Calculated properties

When Be incorporated on the Ga sublattice complexed with Fe incorporated on the Ga sublattice in wurtzite GaN (charge -1, spin 5/2, about C1 symmetry, nucleus: Ga with 4 N at 1.93 to 1.96 Å, 3.22 Å from the atom with the most spin) is calculated with HSE06 hybrid DFT (remark: the isotropic part lacks core polarization), the isotropic ⁶⁹Ga hyperfine coupling a is 7.01 MHz and the axial ⁶⁹Ga hyperfine coupling b (A∥ = a + 2b) is 0.92 MHz.